Simulation summary

Calculations on an O atom (of a hydroxyl; neighbours Zn at 2.00 Å (which has 4 O), Zn at 2.12 Å (5 O), Zn at 2.19 Å (5 O); H at 0.990 Å; 0.99 Å from the defect) at interstitial H (charge +1; as a hydroxyl; nearest metals Zn at 2.4 Å, Zn at 2.5 Å, Zn at 2.6 Å, Zn at 2.8 Å and Zn at 2.9 Å) in amorphous phase of In-Ga-Zn-O with 1:3:6 cation stoichiometry with LAK on r2SCAN geometries (remark: such values missed their lab check; a learned potential made the glass; includes a lasting rearrangement of the glass) yield a ¹⁷O C_Q of -4.71 MHz and an asymmetry parameter η of the electric field gradient tensor of 0.04.